monoclinic HfO2 in P21/c, Ba on Hf's site next to a vacancy of O, charge +1, spin 1/2, on the O site with 3 Hf at a mean 2.08 Å, about C1 symmetry, nucleus: Hf with 7 O at 2.05 to 2.19 Å, 2.07 Å from the atom with the most spin by HSE06 hybrid DFT (remark: this charge is never the stable one) -> spin density integrated over the atom's Voronoi cell -0.021 electrons, PAW-sphere s spin population of the atom -0.001 electrons, Np↑ − Np↓ in the atom's PAW sphere -0.001 electrons, d-projected spin magnetization within the atom's PAW sphere -0.022 electrons
4H-SiC, carbon-scandium pair (C_i–Sc_Si), 4H polytype, charge 0, spin 1/2, on the quasi-cubic site of Si, about Cs symmetry, nucleus: Si with 4 C at 1.83 to 1.95 Å, 4.6 Å from the atom with the most spin by r2SCAN on HSE06 geometries -> spin density integrated over the atom's Voronoi cell 0.011 electrons
zinc-blende GaP in F-43m, Mg on Ga's site next to O on P's site, charge -1, spin 1/2, about Cs symmetry, nucleus: Ga with 4 P at 2.36 to 2.37 Å, 3.9 Å from the atom with the most spin by r2SCAN on HSE06 geometries -> spin density integrated over the atom's Voronoi cell 0.019 electrons